Compound  Case  Theory  Remark  Quadrupole coupling C_Q of ⁷¹Ga [MHz]
InGaZnO4 (amorphous, low density, 5.53 g/cm³)  Ga atom (bonded to 4 O; to 5 O without the defect; 3.02 Å from the defect) at interstitial H (charge -1; as a hydroxyl; nearest metals In at 2.5 Å, In at 2.7 Å, Ga at 2.9 Å, In at 3.0 Å and Ga at 3.0 Å)  HSE06 on r2SCAN geometries  such values missed their lab check; a learned potential made the glass; it may ionize in a larger cell; metals trap two of the electrons, and in HSE06 such forms are almost never as stable as charge +1  17.6